Calculated properties

| formula | system | theory | remark | quadrupole coupling C_Q of ¹⁷O [MHz] | field-gradient asymmetry η |
|---|---|---|---|---|---|
| InGaZnO4 in a low-density amorphous state at 4.75 g/cm³ | O atom (bonded to 1 In and 2 Ga; 2.89 Å from the defect) at an O vacancy holding two H (charge +2; as one H on metal and a hydroxyl; the missing O was bonded to 1 In, 1 Ga and 1 Zn; nearest metals Ga at 1.8 Å, In at 2.1 Å, Zn at 2.6 Å, Ga at 3.1 Å and Zn at 3.8 Å) | r2SCAN | such values missed their lab check; a learned potential made the glass | 5.55 | 0.27 |